CaNi2P2 (No. 139)
functional: DFT (r2SCAN)
resistivity at 300 K of a square wire 8 nm wide in r2SCAN: 20.4 μΩ cm
product of density and phonon-limited resistivity at 300 K: 72.9 μΩ cm g/cm³

BaAg2O2 (No. 141)
functional: HSE06+D3
calculated least direct gap: 3.12 eV
density: 7.21 g/cm³
energy above competing phases: 78 meV/atom